First-principles data

crystal & space group & functional & magnetic moment per atom [μB per atom] \\
\hline
HfMn$_{6}$Sn$_{6}$ & P6/mmm & r2SCAN & 0.00 \\
AgC$_{2}$K$_{2}$O$_{6}$ & C2/m & r2SCAN & 0.00 \\
CsMoO$_{8}$S$_{2}$ & P-3 & r2SCAN+U & 0.25 \\
CuFeGa$_{2}$Pd$_{4}$ & P4/mmm & r2SCAN & 0.00 \\
Hf5TaCo6 & Immm & r2SCAN & 0.56 \\
Fe$_{4}$O$_{9}$Ta$_{2}$ & Cc & r2SCAN+U & 0.00 \\
CoRhTi$_{4}$ & P4/mmm & r2SCAN & 0.00 \\
Fe3IrP8 & P2/m & r2SCAN & 0.08 \\
ClI$_{7}$Nb$_{3}$ & P3m1 & r2SCAN+rVV10 & 0.00 \\
Fe$_{8}$MgNb$_{3}$ & R3m & r2SCAN & 1.31 \\
P$_{5}$Pu & P2$_{1}$/m & r2SCAN & 0.00 \\
CuSi$_{3}$Y$_{3}$ & C2/m & r2SCAN & 0.00 \\